## 2×1-reconstructed clean Ge(001), reaction H2O(g) → OH* + H* (dissociative adsorption) at neighbouring atoms of two dimers in one row (bare Ge and bare Ge), 2.56 nm² cell
r²SCAN+rVV10 results
transition-state interatomic distance of the O–Ge bond made in the reaction: 1.95 Å
transition-state interatomic distance of the H–Ge bond made in the reaction: 1.75 Å
d(O–H) at the TS (bond cleaved): 1.43 Å
lower bound on ν‡ (imaginary mode, absolute value): 1143 cm-1